Simulation summary

## ordered PbSe0.25S0.75 in R-3m
hybrid DFT (HSE06) results
theoretical minimum direct band gap: 0.78 eV

## MgCdTe2 in P-4m2
hybrid DFT (HSE06) results
theoretical minimum direct band gap: 2.36 eV
theoretical band-gap energy (incl. SOC): 2.08 eV

## copper cadmium aluminum sulfide CuCdAlS3 in Cm
hybrid DFT (HSE06) results
theoretical minimum direct band gap: 1.94 eV
density: 3.99 g/cm3
energy relative to competing phases: 30 meV per atom

## hafnium tungstate (HfW2O8) in C2/c
hybrid DFT (HSE06) results
theoretical minimum direct band gap: 5.05 eV
theoretical band-gap energy (incl. SOC): 4.99 eV